WMoRuCo5 [C2]
functional: r2SCAN+rVV10
DOS within ~0.4 eV of E_F: 0.832 states/eV per atom